Relaxed structures from a DFT study of InP (P63mc); wurtzite structure, in tension along [10-10]

They can include metastable forms, forms that only their symmetry keeps from distorting, and reference structures, such as a clean host or a free molecule. Many lattices were held, and may come from another functional.

The crystal (InP), relaxed in r2SCAN with its tensile strain held at 1% and its other strains free:
{"group": "Cmc2_1", "cell": {"a": 4.153, "b": 7.292, "c": 6.833}, "sites": [["In", "4a", 0, 0.3331, 0.9992], ["P", "4a", 0, 0.3352, 0.6238]]}

The crystal (InP), relaxed in r2SCAN with its tensile strain held at 2.5% and its other strains free:
{"group": "Cmc2_1", "cell": {"a": 4.133, "b": 7.4, "c": 6.814}, "sites": [["In", "4a", 0, 0.3328, 0.9998], ["P", "4a", 0, 0.3377, 0.6232]]}

The crystal (InP), relaxed in r2SCAN with its tensile strain held at 5% and its other strains free:
{"group": "Cmc2_1", "cell": {"a": 4.102, "b": 7.581, "c": 6.782}, "sites": [["In", "4a", 0, 0.3321, 0.0008], ["P", "4a", 0, 0.3414, 0.6222]]}

The crystal (InP), relaxed in r2SCAN with its tensile strain held at 7.5% and its other strains free:
{"group": "Cmc2_1", "cell": {"a": 4.076, "b": 7.761, "c": 6.745}, "sites": [["In", "4a", 0, 0.3315, 0.0018], ["P", "4a", 0, 0.3443, 0.6212]]}

The crystal (InP), relaxed in r2SCAN with its tensile strain held at 10% and its other strains free:
{"group": "Cmc2_1", "cell": {"a": 4.054, "b": 7.942, "c": 6.709}, "sites": [["In", "4a", 0, 0.33, 0.0027], ["P", "4a", 0, 0.3474, 0.6203]]}

The crystal (InP), relaxed in r2SCAN with its tensile strain held at 12.5% and its other strains free:
{"group": "Cmc2_1", "cell": {"a": 4.037, "b": 8.122, "c": 6.673}, "sites": [["In", "4a", 0, 0.3283, 0.0035], ["P", "4a", 0, 0.3496, 0.6195]]}

The crystal (InP), relaxed in r2SCAN with its tensile strain held at 15% and its other strains free:
{"group": "Cmc2_1", "cell": {"a": 4.023, "b": 8.303, "c": 6.636}, "sites": [["In", "4a", 0, 0.3258, 0.0042], ["P", "4a", 0, 0.3517, 0.6188]]}

The crystal (InP), relaxed in r2SCAN with its tensile strain held at 17.5% and its other strains free:
{"group": "Cmc2_1", "cell": {"a": 4.013, "b": 8.483, "c": 6.597}, "sites": [["In", "4a", 0, 0.3222, 0.0047], ["P", "4a", 0, 0.3536, 0.6183]]}

The crystal (InP), relaxed in r2SCAN with its tensile strain held at 20% and its other strains free:
{"group": "Cmc2_1", "cell": {"a": 4.012, "b": 8.664, "c": 6.569}, "sites": [["In", "4a", 0, 0.3149, 0.0042], ["P", "4a", 0, 0.3555, 0.6188]]}

The crystal (InP), relaxed in r2SCAN with its tensile strain held at 22.5% and its other strains free:
{"group": "Cmc2_1", "cell": {"a": 4.026, "b": 8.844, "c": 6.563}, "sites": [["In", "4a", 0, 0.301, 0.0014], ["P", "4a", 0, 0.3579, 0.6216]]}

The crystal (InP), relaxed in r2SCAN with its tensile strain held at 18.35% and its other strains free:
{"group": "Cmc2_1", "cell": {"a": 4.01, "b": 8.545, "c": 6.59}, "sites": [["In", "4a", 0, 0.32, 0.0045], ["P", "4a", 0, 0.3541, 0.6185]]}

The crystal (InP), relaxed in PBEsol with its tensile strain held at 1% and its other strains free:
{"group": "Cmc2_1", "cell": {"a": 4.134, "b": 7.258, "c": 6.799}, "sites": [["In", "4a", 0, 0.3331, 0.9992], ["P", "4a", 0, 0.3352, 0.6238]]}

The crystal (InP), relaxed in PBEsol with its tensile strain held at 2.5% and its other strains free:
{"group": "Cmc2_1", "cell": {"a": 4.112, "b": 7.365, "c": 6.779}, "sites": [["In", "4a", 0, 0.3326, 0.9999], ["P", "4a", 0, 0.3379, 0.6231]]}

The crystal (InP), relaxed in PBEsol with its tensile strain held at 5% and its other strains free:
{"group": "Cmc2_1", "cell": {"a": 4.08, "b": 7.545, "c": 6.744}, "sites": [["In", "4a", 0, 0.332, 0.0009], ["P", "4a", 0, 0.3418, 0.6221]]}

The crystal (InP), relaxed in PBEsol with its tensile strain held at 7.5% and its other strains free:
{"group": "Cmc2_1", "cell": {"a": 4.054, "b": 7.725, "c": 6.707}, "sites": [["In", "4a", 0, 0.3312, 0.002], ["P", "4a", 0, 0.345, 0.621]]}

The crystal (InP), relaxed in PBEsol with its tensile strain held at 10% and its other strains free:
{"group": "Cmc2_1", "cell": {"a": 4.031, "b": 7.904, "c": 6.669}, "sites": [["In", "4a", 0, 0.3303, 0.003], ["P", "4a", 0, 0.3478, 0.62]]}

The crystal (InP), relaxed in PBEsol with its tensile strain held at 12.5% and its other strains free:
{"group": "Cmc2_1", "cell": {"a": 4.011, "b": 8.084, "c": 6.628}, "sites": [["In", "4a", 0, 0.3283, 0.004], ["P", "4a", 0, 0.3506, 0.619]]}

The crystal (InP), relaxed in PBEsol with its tensile strain held at 15% and its other strains free:
{"group": "Cmc2_1", "cell": {"a": 3.995, "b": 8.264, "c": 6.583}, "sites": [["In", "4a", 0, 0.3259, 0.0049], ["P", "4a", 0, 0.3532, 0.6181]]}

The crystal (InP), relaxed in PBEsol with its tensile strain held at 17.5% and its other strains free:
{"group": "Cmc2_1", "cell": {"a": 3.981, "b": 8.443, "c": 6.538}, "sites": [["In", "4a", 0, 0.3234, 0.0057], ["P", "4a", 0, 0.355, 0.6173]]}

The crystal (InP), relaxed in PBEsol with its tensile strain held at 22.5% and its other strains free:
{"group": "Cmc2_1", "cell": {"a": 3.957, "b": 8.803, "c": 6.432}, "sites": [["In", "4a", 0, 0.3134, 0.0068], ["P", "4a", 0, 0.3602, 0.6162]]}

The crystal (InP), relaxed in PBEsol with its tensile strain held at 20% and its other strains free:
{"group": "Cmc2_1", "cell": {"a": 3.967, "b": 8.623, "c": 6.49}, "sites": [["In", "4a", 0, 0.3183, 0.0062], ["P", "4a", 0, 0.358, 0.6168]]}

The crystal (InP), relaxed in PBEsol with its tensile strain held at 25% and its other strains free:
{"group": "Cmc2_1", "cell": {"a": 4.01, "b": 8.982, "c": 6.48}, "sites": [["In", "4a", 0, 0.2862, 0.9987], ["P", "4a", 0, 0.3643, 0.6243]]}

The crystal (InP), relaxed in RPBE with its tensile strain held at 1% and its other strains free:
{"group": "Cmc2_1", "cell": {"a": 4.236, "b": 7.432, "c": 6.953}, "sites": [["In", "4a", 0, 0.3331, 0.9994], ["P", "4a", 0, 0.335, 0.6236]]}

The crystal (InP), relaxed in RPBE with its tensile strain held at 2.5% and its other strains free:
{"group": "Cmc2_1", "cell": {"a": 4.216, "b": 7.542, "c": 6.938}, "sites": [["In", "4a", 0, 0.3327, 0.9999], ["P", "4a", 0, 0.3374, 0.6231]]}

The crystal (InP), relaxed in RPBE with its tensile strain held at 5% and its other strains free:
{"group": "Cmc2_1", "cell": {"a": 4.186, "b": 7.726, "c": 6.908}, "sites": [["In", "4a", 0, 0.3315, 0.0008], ["P", "4a", 0, 0.3411, 0.6222]]}

The crystal (InP), relaxed in RPBE with its tensile strain held at 7.5% and its other strains free:
{"group": "Cmc2_1", "cell": {"a": 4.164, "b": 7.91, "c": 6.875}, "sites": [["In", "4a", 0, 0.3307, 0.0016], ["P", "4a", 0, 0.3437, 0.6214]]}

The crystal (InP), relaxed in RPBE with its tensile strain held at 10% and its other strains free:
{"group": "Cmc2_1", "cell": {"a": 4.146, "b": 8.094, "c": 6.845}, "sites": [["In", "4a", 0, 0.329, 0.0023], ["P", "4a", 0, 0.3465, 0.6207]]}

The crystal (InP), relaxed in RPBE with its tensile strain held at 12.5% and its other strains free:
{"group": "Cmc2_1", "cell": {"a": 4.13, "b": 8.278, "c": 6.811}, "sites": [["In", "4a", 0, 0.3267, 0.0029], ["P", "4a", 0, 0.3486, 0.6201]]}

The crystal (InP), relaxed in RPBE with its tensile strain held at 15% and its other strains free:
{"group": "Cmc2_1", "cell": {"a": 4.119, "b": 8.462, "c": 6.779}, "sites": [["In", "4a", 0, 0.3229, 0.0033], ["P", "4a", 0, 0.3508, 0.6197]]}

The crystal (InP), relaxed in RPBE with its tensile strain held at 17.5% and its other strains free:
{"group": "Cmc2_1", "cell": {"a": 4.115, "b": 8.646, "c": 6.755}, "sites": [["In", "4a", 0, 0.3157, 0.0028], ["P", "4a", 0, 0.3528, 0.6202]]}

The crystal (InP), relaxed in RPBE with its tensile strain held at 20% and its other strains free:
{"group": "Cmc2_1", "cell": {"a": 4.122, "b": 8.83, "c": 6.742}, "sites": [["In", "4a", 0, 0.3046, 0.0011], ["P", "4a", 0, 0.3548, 0.6219]]}

The crystal (InP), relaxed in RPBE with its tensile strain held at 18.75% and its other strains free:
{"group": "Cmc2_1", "cell": {"a": 4.116, "b": 8.738, "c": 6.745}, "sites": [["In", "4a", 0, 0.3112, 0.0023], ["P", "4a", 0, 0.3537, 0.6207]]}

The crystal (InP), relaxed in RPBE with its tensile strain held at 16.35% and its other strains free:
{"group": "Cmc2_1", "cell": {"a": 4.116, "b": 8.562, "c": 6.766}, "sites": [["In", "4a", 0, 0.319, 0.003], ["P", "4a", 0, 0.3521, 0.62]]}
